crystal  symmetry  case  functional  remark  ΔE_sub [eV]
strontium tetraborate  Pmn2_1  substitutional germanium impurity at the boron site (GeB) (site 2 of 2), 1 in every 16 substituted  PET-OMat-S (machine-learned potential)  doubtful: the cell isn't fully relaxed  4.9
cadmium diarsenide  I4_122  substitutional rhenium impurity at the cadmium site (ReCd), 1 in every 8 substituted  r²SCAN  -  3.6
χ-Co3W  -  substitutional yttrium impurity at the tungsten site (YW), 1 in every 6 substituted  GGA-PBEsol  -  1.3
As4BeSi2Zn  I-4  substitutional indium impurity at the zinc site (InZn), 1 in every 4 substituted  GGA-PBEsol  -  1.2
LaVO4  P21/c  As substituting for O (site 1 of 4), 1 in 16  GGA-PBEsol  -  6.3
BaMg2Si2  I4/mmm  La substituting for Ba, 1 in 5  OFR2  doubtful: it includes the strain energy of another functional's geometry  -0.2
Ta3Si5C8  Pm  Al substituting for Si (site 4 of 5), 1 in 10  HSE  -  -0.8
Br4CaRb2  C2/m  substitutional tellurium impurity at the bromine site (TeBr) (next to 2 Ca), 1 in every 20 substituted  r²SCAN+D3(BJ)-ATM  doubtful: it includes the strain energy of another functional's geometry  3.2
Ag2Al3La2  C2/m  substitutional lead impurity at the aluminum site (PbAl) (5-fold site), 1 in every 12 substituted  MACE-MPA-0 (machine-learned potential)  -  0.4
chalcopyrite BCuS2  -  substitutional tellurium impurity at the boron site (TeB), 1 in every 8 substituted  GGA-PBEsol  -  3.8
C15 Cr2Ti  -  substitutional antimony impurity at the chromium site (SbCr), 1 in every 16 substituted  BLYP  doubtful: it includes the strain energy of another functional's geometry  1.0
In3Rh2Sc3  P-62m  substitutional tin impurity at the indium site (SnIn), 1 in every 9 substituted  r²SCAN  -  -0.2
Ti5Si3  P63/mcm  Co substituting for Ti (15-fold site), 1 in 20  r²SCAN  -  2.0
fcc platinum  -  iridium at a substitutional site (IrPt), 1 in every 27 substituted  HSE  doubtful: it includes the strain energy of another functional's geometry  0.4
zirconium disulfide  P6_3mc  substitutional hafnium impurity at the zirconium site (HfZr), 1 in every 8 substituted  GGA-PBEsol  doubtful: it includes the strain energy of another functional's geometry  -0.2
InNi4U  F-43m  substitutional cadmium impurity at the indium site (CdIn), 1 in every 4 substituted  HSE  doubtful: it includes the strain energy of another functional's geometry  0.0
Pd20Te7  R-3  Mo substituting for Pd (site 1 of 4), 1 in 20  DFT-LDA  doubtful: it includes the strain energy of another functional's geometry  1.5
ZrSnS4  P1  Ga substituting for Sn (site 1 of 2), 1 in 4  r²SCAN+D3(BJ)-ATM  -  0.8
Hf3S8Te2Zr2  P-3m1  substitutional chlorine impurity at the sulfur site (ClS) (site 1 of 4), 1 in every 32 substituted  PET-OMat-S (machine-learned potential)  doubtful: it includes the strain energy of another functional's geometry  -0.4
CuNbRu2  P4/mmm  substitutional silver impurity at the ruthenium site (AgRu), 1 in every 16 substituted  GGA-PBEsol  -  0.4
Ba2O6PdY  Fm-3m  substitutional lanthanum impurity at the yttrium site (LaY), 1 in every 4 substituted  r²SCAN  -  1.1
As2Nb3P2Ta  C2  substitutional lead impurity at the arsenic site (PbAs) (site 2 of 2), 1 in every 8 substituted  vdW-DF3-opt2  doubtful: it includes the strain energy of another functional's geometry  3.4
CoCrHf  Amm2  substitutional iron impurity at the cobalt site (FeCo) (next to 2 Co, 4 Cr and 6 Hf), 1 in every 12 substituted  HSE  -  0.8
La3O3Sb  P-1  substitutional silicon impurity at the antimony site (SiSb), 1 in every 4 substituted  SevenNet-l3i5 (machine-learned potential)  -  1.9
cubic calcium metasilicate perovskite  Pm-3m  substitutional hafnium impurity at the calcium site (HfCa), 1 in every 8 substituted  SevenNet-l3i5 (machine-learned potential)  doubtful: the cell's symmetry or starting geometry may have kept it from a lower structure  3.9
Ag9Cu3Sn4  Pm  substitutional antimony impurity at the tin site (SbSn) (site 4 of 4), 1 in every 8 substituted  r²SCAN  -  0.1
CsCl-type InRh  -  substitutional magnesium impurity at the indium site (MgIn), 1 in every 16 substituted  r²SCAN+SOC  -  -0.7
Ta2GaC MAX phase  P63/mmc  Al substituting for Ta, 1 in 16  vdW-DF3-opt2  doubtful: it includes the strain energy of another functional's geometry  1.7
Ge2NiSi2Ti3  Pm  substitutional vanadium impurity at the titanium site (6-fold site), 1 in every 12 substituted  HSE  -  0.4
enargite-type Cu3S4Sb  -  substitutional lead impurity at the copper site (PbCu) (site 1 of 2), 1 in every 12 substituted  GGA-PBEsol  -  0.4
GeSi10Sn  P3m1  substitutional indium impurity at the tin site (InSn), 1 in every 4 substituted  GAM  doubtful  0.6
LaNiP  P63/mmc  Se substituting for P, 1 in 12  BEEF-vdW  -  0.0